According to r2SCAN molecular dynamics, the recoil ejection of HfF3 from the surface of fluorinated monoclinic HfO2(001), with 7.6 bridging F per nm², then modified (added HF: 0.9 per nm²) (Hf at z_top − 1.74 Å (z_top = highest atom), HfF₃ kicked as one unit along the outward normal with its shared ligands, bonded to the surface via 4 Hf-O and 2 F-Hf, A = 1.06 nm², T = 0 K, 11.89 eV recoil, single trajectory) (remark: may be off, as the trajectory didn't conserve energy well) has an ejection angle from the surface normal as the HfF₃(OH) clears the surface of 48 °, an in-plane centre-of-mass kinetic energy of the HfF₃(OH) group as it comes free of 0.27 eV, a kinetic energy of HfF₃(OH) in its center-of-mass frame as it clears the surface of 1.55 eV, a slab kinetic energy as HfF₃(OH) clears the surface of 3.47 eV and a maximum displacement magnitude among slab atoms when the HfF₃(OH) has just cleared the surface of 0.84 Å.
At the LAK on r2SCAN geometries level, a Zn atom (bonded to 4 O; 3.44 Å from the defect) at an O vacancy (charge +2; the missing O was bonded to 2 In and 1 Zn; nearest metals In at 2.1 Å, Zn at 2.2 Å, In at 2.3 Å, Zn at 2.6 Å and Zn at 3.2 Å) in amorphous oxide of In and Zn in the atomic ratio 1:2 (remark: such values missed their lab check; a learned potential made the glass) shows a ⁶⁷Zn quadrupole coupling C_Q (eQV_zz/h) of 23.8 MHz.
According to RPBE, an isolated F adatom on Nb(100) (remark: the same calculation in r2SCAN+rVV10 missed its lab check on barriers) has a lowest hopping diffusion barrier of 0.136 eV.
According to LAK on r2SCAN geometries, a Zn atom (bonded to 4 O and 1 H; to 4 O without the defect; 1.98 Å from the defect) at an O vacancy with one H 2.4 Å away (charge -1; as H on metal; the missing O was bonded to 2 In, 1 Ga and 1 Zn; the metals nearest to the vacant site are In at 1.5 Å, In at 1.8 Å, Zn at 2.6 Å, Ga at 2.9 Å and Zn at 3.7 Å) in amorphous In-Ga-Zn oxide (In:Ga:Zn = 5:1:3) (remark: such values missed their lab check; a learned potential made the glass; it may ionize in a larger cell; metals trap two of the electrons, and in HSE06 such forms are almost never as stable as charge +1; the sign means little, as η is near 1) has a ⁶⁷Zn quadrupole coupling C_Q (eQV_zz/h) of 10.7 MHz.
At the ωB97M-V//ωB97X-D3(BJ) level, Pt(CH₃)₂(CO)₂ + N₂H₄ → Pt(CH₃)₂(NH₂)₂(CO)₂ (gas phase, oxidative addition) (remark: this method missed its lab check on transition metals' reaction enthalpies) shows a heat of reaction ΔH at 298 K of 59.2 kJ/mol, a Gibbs free energy of reaction at 100 °C and 1 bar of 121.7 kJ/mol, a Gibbs free energy of reaction at 200 °C and 1 bar of 138.3 kJ/mol, a Gibbs free energy of reaction at 300 °C and 1 bar of 154.5 kJ/mol and a Gibbs free energy of reaction at 400 °C and 1 bar of 170.5 kJ/mol.
At the PBE0-D3(BJ)/SMD//B3LYP-D4 level, NH₃-promoted Si–C hydrolysis in water of Si(OSiH₃)₂(OH)-CH₃ (a cluster model of low-k organosilicate glass) (associative pathway, 3 additional explicit waters, etchant concentration 1 mol/L) (remark: this method missed its lab check; the change with temperature is unreliable) shows a log₁₀(k_TST/s⁻¹) per bond (80 °C, [etchant] = 1 M) of -12.4.
According to rev-vdW-DF2, the W_Ru defect 2.3 Å below the Ru(101̄1) surface has a height of W relative to the top atomic plane of the clean surface of -2.24 Å, a W off-centering distance of 0.04 Å, a distance from the tungsten atom to its nearest ruthenium neighbor of 2.54 Å, an AIM atomic charge q_W of 0.88 e and a Δr_max (host atoms) of 0.04 Å.
According to rev-vdW-DF2, the band of the skeletal bend at CH bonded to two C and two Mo (mixed with the Mo-C stretch of CH bonded to two C and Mo; the lower in wavenumber of 2 such; 2 modes per cell) at the reacting site after the step aniline → NHPh* + H* (aniline dissociates at a bond to H) on pristine Mo(110) (1.1 nm² supercell) (remark: not checked against measurements; the product may have lower forms) has an IR intensity per cell with the field normal to the surface of 0.0 km/mol.
At the transition-state theory on PBEsol with r2SCAN+rVV10's prefactor level, a single iridium adatom at a close-packed step of W(110) (remark: the same calculation in r2SCAN+rVV10 missed its lab check on barriers) shows a step-edge diffusion hop rate per path along the lower side of the step at 25 °C of 1.9 s⁻¹, a step-edge diffusion hop rate per path along the lower side of the step at 100 °C of 500 s⁻¹, a step-edge diffusion hop rate per path along the lower side of the step at 250 °C of 290000 s⁻¹ and a step-edge diffusion hop rate per path along the lower side of the step at 400 °C of 9.8e+06 s⁻¹.
According to PBEsol (partly with r2SCAN force constants) + T-matrix and Boltzmann transport, Ni on Ga's site in β-Ga2O3 in C2/m (octahedral Ga site, charge +1, no free-carrier scattering, 1e20 defects/cm³) (remark: the same calculation in r2SCAN missed its lab check on dopants that give free carriers; the change in the bonds probably reaches beyond the atoms calculated) has a mean phonon-defect scattering rate τ⁻¹ at 1.5 THz from the mass perturbation VM alone of 0.012 ns⁻¹, a mean phonon-defect scattering rate τ⁻¹ at 2 THz from the mass perturbation VM alone of 0.048 ns⁻¹, a mean phonon-defect scattering rate τ⁻¹ at 3 THz from the mass perturbation VM alone of 0.22 ns⁻¹, a mean phonon-defect scattering rate τ⁻¹ at 4 THz from the mass perturbation VM alone of 1.8 ns⁻¹ and a mean phonon-defect scattering rate τ⁻¹ at 6 THz from the mass perturbation VM alone of 2.1 ns⁻¹.
At the r2SCAN+rVV10 level, one Ne atom in glassy Al₂SiO₅ (at one cell's bottleneck, in a ring of 3 Al, 3 Si and 6 O atoms, centred 1.69 Å from the nearest atom of the undisturbed glass, closest contact Ne to O 2.36 Å) (remark: a learned potential made the glass) shows a hop length of 5.1 Å, a maximum net displacement of a glass atom in the jump over the barrier of 0.1 Å, a migration energy Em for that individual jump from its shallower side, computed with coarser settings of 0.89 eV and an Em of that single hop from its lower-energy site (coarser settings) of 1.15 eV.
At the B3LYP-D4/C-PCM level, the Si–N bond-breaking reaction between HF₂⁻ and a cluster mimicking silicon nitride (SiF₃-NHSiH₃) under aqueous conditions (associative pathway, 2 additional explicit waters, etchant concentration 1 mol/L) (remark: this method missed its lab check; a deeper minimum may come first, from which it would be higher; ωB97M-V's Si-N barriers are far below those from measured etch rates) shows an increase in Gibbs energy at 25 °C across the pair of points setting the barrier in ωB97M-V of 30.9 kJ/mol.
At the rev-vdW-DF2 level, SiH2I adsorbed on Si-terminated C54-TiSi2(111) precovered with 3.9 (Cp) per nm² (1.82 nm² surface supercell) (remark: the layer has a lower arrangement that the search missed) shows a q_Bader(ads) of -0.22 e, a work function change upon adsorption, ΔΦ of 0.11 eV and a largest harmonic frequency of the adsorbed species of 2230 cm-1.
At the RPBE on rescaled r2SCAN geometries level, a freestanding [100]-oriented nanowire, 0.61 nm in diameter, of cubic tantalum(III) nitride (TaN) in Fm3̄m (Ta₆N₆ per period, 12 atoms in total) (remark: not checked against measurements; partly reconstructed from the ideal cut) shows an E − E_bulk per atom at 0 K of 0.497 eV/atom and a surface excess energy based on nominal area at 0 K of 1.12 J/m^2.
According to r2SCAN meta-GGA, N on O's site near the interface of Al2O3 on GaN(0001) (4.7 Å into the amorphous Al2O3 from interface 1, the Ga face, (0001), of GaN against Al2O3, at a site bonded to 3 Al) (remark: one site in one model; the same calculation in HSE06 missed its lab check) has a U_eff (q = 0) of 1.09 eV.
According to RPBE//rev-vdW-DF2, the reaction Hf(MeCp)2N* + H* → Hf(MeCp)N* + MeCpH* on Hf/N-terminated HfN(100) (MeCpH: 1-methylcyclopentadiene) (remark: an adsorbate's ring lies on the surface, and has nearly left its metal; the saddle is only one stage's, and another may be higher; the barrier may be far too high, as the path may not begin at the reactant's lowest pose; DFT didn't follow the whole path) has an E_act vs. separately adsorbed reactants of 1.67 eV.
According to r2SCAN+rVV10, layered hexagonal AlN co-doped with 16.7 cat% Be and 16.7 cat% Ti, held flat (fully relaxed, single Al₃₂Be₈Ti₈N₄₈ SQS) has an effective number of nearest neighbors of Al of 4.5, a mean bond distance of Al to its bonded neighbours of 1.933 Å, an effective number of nearest neighbors of Be of 3.6, a mean bond distance of Be to its bonded neighbours of 1.830 Å, an effective number of nearest neighbors of Ti of 4.6 and a mean bond distance of Ti to its bonded neighbours of 1.960 Å.
According to r2SCAN ΔSCF on r2SCAN+rVV10 geometries, a Ti atom (in Cl3Ti; bonded to 3 Cl, and to 2 Ge and 2 Si of the surface) of reacted TiCl4 (split into Cl3Ti (on Ge and Si) and Cl (on Si)) on Si₀.₅Ge₀.₅(100)-p(2×2) (clean, asymmetric-dimer model) (areal coverage of 0.82 per square nanometer) (remark: not checked against measurements; one random arrangement of the alloy; other products may be lower; less sure, as electrons probably drifted into a level that the hole pulls down; less sure for a transition metal in a compound) has an EB(Ti 2p3/2) − EB(Ti 2p3/2 of Ti bonded to 4 Cl in gas-phase TiCl₄) of -4.31 eV and a final-state effect on the Ti 2p3/2 core-electron binding energy shift from Ti bonded to 4 Cl in gaseous TiCl₄ of -3.50 eV.
According to r2SCAN meta-GGA, RuSi in Pm-3m (in shear on (001) along [100], other stresses relaxed) has an elastic strain energy per atom at a shear strain of 1.4% of 0.6 meV atom⁻¹, an elastic strain energy per atom at a shear strain of 3.5% of 3.7 meV atom⁻¹, an elastic strain energy per atom at a shear strain of 7% of 16.5 meV atom⁻¹ and an elastic strain energy per atom at a shear strain of 10.5% of 39.5 meV atom⁻¹.
According to r2SCAN molecular dynamics, one impact of a neutral 50 eV Ar atom on bare (0001) surface of α-quartz SiO₂, closed by siloxane bridges (incidence along the surface normal, lateral distance 1.66 Å to an O at the top and 1.59 Å to an O 0.2 Å below the top, slab temperature 0 K, at peak projectile force) (remark: the total energy wasn't well conserved; one trajectory, not a mean) has a kinetic energy carried by the projectile of 20.38 eV.
According to rev-vdW-DF2, the band of the Hf-O stretch of OH bonded to Hf and In (mixed with the bend of OH bonded to Ga and In; one mode per cell) at the reacting site before the step O-H* + O-HfCl3* → (O)2HfCl2* + HCl (earlier: HfCl4 binds at O-H and loses Cl as HCl) on a-InGaZnO₄ terminated by OH at an areal density of 6.9 nm⁻² (1.2 nm² supercell) (remark: such values missed their lab check in r2SCAN+rVV10; one small patch, and a learned potential made the glass) has a ν̃_harm of 511 cm-1.
According to HSE06 hybrid DFT, interstitial Sn in CaF2 in Fm-3m (in the lowest form on its migration path) (remark: depends on the cell's size; a rival form or path lies close; not checked against measurements) has a relaxation volume ΔV_rel of the +2 charge state, Fermi energy at the valence band edge of 31.0 Å3 and a relaxation volume in charge state +2 with the Fermi level at the conduction band minimum of 55.3 Å3.
At the rev-vdW-DF2 level, ZnF₂* on Pt(111) shows a closest Zn(ads)–Pt(surf) contact of 2.61 Å, a closest F(ads)–Pt(surf) contact of 2.16 Å and a max. Zn-F bond length (adsorbate) of 1.97 Å.
According to r2SCAN+rVV10, a capacitor at V = 0 (film: wurtzite Al₀.₇₅Y₀.₂₅N (0001), both electrodes: TaC (111) with Ta termination) (8 cation layers thick, ordered alloy with zigzag minority-cation chains, rocksalt TaC strained to match the film, abrupt interfaces, single domain, layers numbered from the interface the polarization points away from) (remark: not checked against measurements; the electrode is strained by up to 6.2%) has an out-of-plane polar cation–anion displacement in cation layer 7 of 0.59 Å and an out-of-plane polar cation–anion displacement in cation layer 8 of 0.58 Å.